Simulation summary

Task: estimate the HSE06 hybrid DFT result for Ta2Li2SeS3 in P3m1.
Answer: mean electron mass 0.44 electron masses

Q: What does DFT (PBEsol) give for TaBiPb2O6 in Pmm2?
A: The mean electron mass is 0.54 electron masses.

Q: What does HSE06 hybrid DFT give for β-yttrium disilicate (3 GPa)?
A: The mean electron mass is 0.53 electron masses.

Q: What does r2SCAN meta-GGA give for Zn2Cd2Se3Te in C2 (+1% biaxial strain parallel to (001), zero out-of-plane strain)?
A: The mean electron mass is 0.10 electron masses.